{"formula": "tetragonal BaZrO3", "sg": "I4/mcm, No. 140", "case": "point defect H_i, growth conditions giving the lowest defect formation energy", "xc": "r2SCAN with HSE06 band edges", "formation energy at the VBM for charge state +1 [eV]": -1.42, "formation energy at the VBM for charge state -1 [eV]": 6.37}
{"formula": "tetragonal BaMgAsF", "sg": "P4/nmm, No. 129", "case": "point defect Li_Mg, growth conditions giving the lowest defect formation energy", "xc": "r2SCAN with HSE06 band edges", "formation energy at the VBM for charge state 0 [eV]": 1.03, "formation energy at the VBM for charge state -1 [eV]": 1.12}
{"formula": "Sr2RhTaO6", "sg": "I4/m", "case": "Rh vacancy, in the growth that favours it most", "xc": "r2SCAN with HSE06 band edges", "remark": "further charges may be stable", "formation energy at the VBM for charge state -2 [eV]": 4.74, "formation energy at the VBM for charge state -3 [eV]": 5.29}
{"formula": "tetragonal LaZnPO", "sg": "P4/nmm, No. 129", "case": "point defect O_P, growth conditions giving the lowest defect formation energy", "xc": "r2SCAN with HSE06 band edges", "formation energy at the VBM for charge state +1 [eV]": 1.02, "formation energy at the VBM for charge state 0 [eV]": 2.40, "formation energy at the VBM for charge state -1 [eV]": 3.27}